First-principles data

compound, symmetry, system, method, remark, result
TiCrC2, "R-3m, #166", "(11-20) face, thickness t = 5.9 Å", DFT (LDA), doubtful, average DOS within approximately ±0.2 eV of the Fermi level 0.576 states/eV per atom
KIn4, "I4/mmm, #139", -, DFT-PBE, -, average DOS within approximately ±0.2 eV of the Fermi level 0.395 states/eV per atom
TiGeSi, "P2/c, #13", "(0 0 1) face, thickness t = 6.1 Å", DFT (LDA), -, average DOS within approximately ±0.2 eV of the Fermi level 0.718 states/eV per atom
TiMoNH, R3m, "(11-20) surface, 5.9 Å film", DFT (LDA), -, average DOS within approximately ±0.2 eV of the Fermi level 0.720 states/eV per atom
Ni, Fm-3m, "(001) surface, 6.9 Å film", DFT (LDA), -, average DOS within approximately ±0.2 eV of the Fermi level 1.791 states/eV per atom; near-E_F spin polarization -83.12 %; maximum spin magnetic moment on a single atom 0.719 μB
KYAl8, "C2/m, #12", "(0 1 0) face, thickness t = 8.6 Å", DFT (LDA), -, average DOS within approximately ±0.2 eV of the Fermi level 0.419 states/eV per atom
palladium diselenide (PdSe2), "Pa-3, #205", "(1 1 0) face, thickness t = 9.0 Å", DFT-PBE, -, average DOS within approximately ±0.2 eV of the Fermi level 0.557 states/eV per atom
TiSnSe, "P3m1, #156", "(11-20) face, thickness t = 8.4 Å", DFT-PBEsol, -, average DOS within approximately ±0.2 eV of the Fermi level 0.839 states/eV per atom
PtSeTe, "Cm, #8", "(0 1 0) face, thickness t = 3.9 Å", rev-vdW-DF2, -, average DOS within approximately ±0.2 eV of the Fermi level 0.358 states/eV per atom
ε-Ag3Sn, Pmmn, "(100) surface, 4.8 Å film", DFT-PBE, -, average DOS within approximately ±0.2 eV of the Fermi level 0.469 states/eV per atom
lanthanum aluminum germanide (LaAlGe), "I4_1md, #109", "(1 1 0) face, thickness t = 6.2 Å", DFT-PBE, -, average DOS within approximately ±0.2 eV of the Fermi level 0.430 states/eV per atom
hcp Ag, P63/mmc, "(11-20) surface, 7.3 Å film", WC, doubtful, average DOS within approximately ±0.2 eV of the Fermi level 0.253 states/eV per atom
HfWN2, "P-6m2, #187", "(11-20) face, thickness t = 3.7 Å", DFT-PBEsol, -, average DOS within approximately ±0.2 eV of the Fermi level 0.524 states/eV per atom
Pt3Pd2, "C2/m, #12", "(1 0 0) face, thickness t = 12.0 Å", DFT-PBEsol, -, average DOS within approximately ±0.2 eV of the Fermi level 1.788 states/eV per atom
Mo3Al, "Immm, #71", -, DFT-PBE, -, average DOS within approximately ±0.2 eV of the Fermi level 0.742 states/eV per atom; Fermi velocity averaged over the Fermi surface 3.836 10⁵ m/s
K2WCl6, Fm-3m, -, DFT-PBE, -, average DOS within approximately ±0.2 eV of the Fermi level 1.218 states/eV per atom
LaGa2, -, "(11-20) slab, approximately 8 Å thick, with Ge on the outermost Ga sites", DFT-PBEsol, doubtful, average DOS within approximately ±0.2 eV of the Fermi level 0.528 states/eV per atom
LaAu, -, "(110) slab, approximately 10 Å thick, with Y on the outermost La sites", DFT-PBEsol, -, average DOS within approximately ±0.2 eV of the Fermi level 0.809 states/eV per atom
TaWS3Se, "C2/m, #12", "2D slab, 1-layer slab", rev-vdW-DF2, -, average DOS within approximately ±0.2 eV of the Fermi level 0.481 states/eV per atom
LuLaTe6, Amm2, -, vdW-DF-C09, -, average DOS within approximately ±0.2 eV of the Fermi level 0.252 states/eV per atom
Zr2N, P42/mnm, "(001) surface, 8.2 Å film", DFT-PBEsol, -, average DOS within approximately ±0.2 eV of the Fermi level 0.903 states/eV per atom
nickel monoaluminide (NiAl), -, "(110) slab, with a thickness of about 8 Å", revPBE, -, average DOS within approximately ±0.2 eV of the Fermi level 0.530 states/eV per atom
Ga2BAsSb2, Imm2, "(100) surface, 5.9 Å film", DFT (r2SCAN), -, average DOS within approximately ±0.2 eV of the Fermi level 0.128 states/eV per atom
CoPdNi, P3m1, -, vdW-DF2, -, average DOS within approximately ±0.2 eV of the Fermi level 1.165 states/eV per atom; Fermi velocity averaged over the Fermi surface 3.086 10⁵ m/s; near-E_F spin polarization -73.54 %; maximum spin magnetic moment on a single atom 1.795 μB